Simulation summary

We ran transition-state theory on HSE06-D3(BJ)//r²SCAN+rVV10 on the reaction Hf(NMe2)4 → HfC8H24N4(H)* (in which the surface's O-H bond parts, with what it took from the surface in brackets; Hf(NMe2)4 = tetrakis(dimethylamido)hafnium) at a full inhibitor layer of octylphosphonic acid (bound by OctPO3H2 + OH* → PC8H17O3* + H* + H2O; 5.0 per nm²) on amorphous HfO2 with 6.7 OH per nm² (1.19 nm² cell, gas at 10 Pa) (remark: not checked against measurements; from a constrained structure, not a true saddle; one patch of a glass that a learned potential made; the final products' energy is unknown; the reference layer relaxed to a lower form; with estimated vibrations) and found that its log10 of the site-normalised net rate (s⁻¹) at 150 °C, parallel reactions not considered is -121.9, its log10 of the site-normalised net rate (s⁻¹) at 250 °C, parallel reactions not considered is -99.7 and its log10 of the site-normalised net rate (s⁻¹) at 350 °C, parallel reactions not considered is -84.5.